Simulation summary

The initial uptake of MoCl5 with no inhibitor on pristine Mo(110) compared to a-HfO$_2$ with a surface OH density of 6.7 per nm² (precursor partial pressure 10 Pa) was studied in transition-state theory on r2SCAN+rVV10 (no better than guessing on published processes) (remark: this method missed its lab check on sticking probabilities; first steps on ideal surfaces, not a film's selectivity; one patch of a glass that a learned potential made; this approach missed its lab check on selectivity; uptake on HfO2 may be too high; uptake on Mo(110) may be too high), where its log10 of the Mo(110)/HfO$_2$ uptake rate ratio at 250 °C equals 0.0, its log10 of the Mo(110)/HfO$_2$ uptake rate ratio at 400 °C equals 0.0 and its log10 of the Mo(110)/HfO$_2$ uptake rate ratio at 550 °C equals 0.0.